Computed values

- Pd₂Au₂AgCu₂ [C2/m], (001) face, 5.9 Å film: HSE06 (remark: doubtful: it includes the strain energy of another functional's geometry) surface formation energy 1.3 J/m2
- Mg₃Ga [Pmmn]: HSE03 (remark: doubtful) electronic DOS in a window of about ±0.4 eV centered on the Fermi energy 0.356 states/eV per atom
- CaIr2Sn2 [P4/nmm]: HISS+SOC calculated band gap 0.0 eV
- Au₂AgInSb [P3m1], (112̄0) face, 8.6 Å film: r²SCAN average nearest-neighbor distance 2.764 Å, slab thickness between the outermost nuclei 6.771 Å, shortest interatomic distance 2.720 Å
- LaLuTa2O8 [P2], W substituting for Ta (site 2 of 2), 1 in 4: HSE06 calculated largest energy gap near the Fermi level 2.911 eV, calculated energy separation between the highest filled and lowest empty states 2.002 eV, total magnetization of the cell 1 Bohr magnetons, largest single-site spin moment (m_max) 0.727 Bohr magnetons
- In3Ga3N5As [P3m1], P substituting for N (site 2 of 5), 1 in 20: PET-OMat-S (machine-learned potential) ΔE_sub 1.0 eV
- Li2BaSrBi2 [P-3m1], (11-20) surface, 4.9 Å film: r2SCAN+SOC (remark: doubtful: it includes the strain energy of another functional's geometry) surface formation energy 0.5 J/m2
- In₂VO₅ [Cmcm], (001) face, 5.1 Å film: HSE06 VBM depth below vacuum 4.4 eV
- NdIrP [I4₁md]: GGA-PBEsol total magnetic moment per atom 1.1 Bohr magnetons per atom
- YbNiGa [Pnma], (001) face, 7.3 Å film: HSE06 (remark: doubtful) electronic DOS in a window of about ±0.2 eV centered on the Fermi energy 0.486 states/eV per atom
- Hf₃Zr₄N₇ [R3]: r2SCAN+rVV10 electronic DOS in a window of about ±0.4 eV centered on the Fermi energy 0.320 states/eV per atom
- chalcopyrite cadmium germanium diarsenide, niobium-on-cadmium substitution, 1 in 10: r²SCAN total magnetization of the cell 1.074 Bohr magnetons, largest single-site spin moment (m_max) 0.674 Bohr magnetons